Hg2InCl (Cmcm) | r²SCAN+rVV10 (remark: has imaginary modes; without LO-TO splitting) | highest zone-center phonon frequency 139 cm-1